Crystal; Space group; Case; Theory; Remark; Result
SnGe₃Se₄; Pm, no. 6; -; rev-vdW-DF2; -; "lattice parameter a 4.418 Å; lattice parameter b 3.964 Å; unit cell dimension c 11.21 Å; D_calc 5.518 g cm⁻³; avg. NN distance rNN 2.615 Å; angle β between the conventional lattice vectors a and c 90.46 deg"
K₂AgAlCl₆; Fm3̄m, no. 225; (001) biaxial strain, ε = +0.8%; DFT-LDA; doubtful; hole effective mass (harmonic mean over directions) 0.988 m_e
BaPbTi₂O₆; Pmm2, no. 25; (001) biaxial strain, ε = +1.5%; DFT (PBEsol); -; "lattice parameter a 3.992 Å; lattice parameter b 7.968 Å; unit cell dimension c 4.011 Å; D_calc 6.980 g cm⁻³; avg. NN distance rNN 2.059 Å; minimum distance from Ba to its nearest neighbors 2.776 Å"
Rb2PdC2; P-3m1; on the lattice of K2PdC2; r2SCAN meta-GGA; doubtful; hole effective mass (harmonic mean over directions) 0.590 m_e